{"formula": "Ir2Cu3", "sg": "R-3m", "case": "(10-11) surface, 9.2 Å film", "xc": "HSE", "remark": "doubtful: it includes the strain energy of another functional's geometry", "specific surface energy [J m-2]": 2.26}
{"formula": "Ba5AuAg4", "sg": "P4/mmm, No. 123", "xc": "GGA-PBEsol", "ΔHf [eV atom⁻¹]": -0.29}
{"formula": "Ba2SrCa", "sg": "P4mm", "case": "(110) surface, 10.1 Å film", "xc": "WC", "specific surface energy [J m-2]": 0.59}
{"formula": "Co4Cu", "sg": "I4/m, No. 87", "case": "(110) facet, 11.7 Å thin film", "xc": "r²SCAN", "workfunction [eV]": 4.31}